DFT results

* monoclinic CaLaO2(O2) (space group Cm, #8): r2SCAN meta-GGA La 5d electron count per atom (filled states) 1.2, occupied La 5d band center relative to the valence band maximum -2.13 eV, La 4f electron count per atom (filled states) 0.2, occupied La 4f band center relative to the valence band maximum -1.41 eV, O 2p electron count per atom (filled states) 4.6, occupied O 2p band center relative to the valence band maximum -2.61 eV
* orthorhombic Ni14RhGe (space group Amm2, #38): r2SCAN meta-GGA Ge 4p electron count per atom (filled states) 3.1, occupied Ge 4p band centre relative to E_F -5.09 eV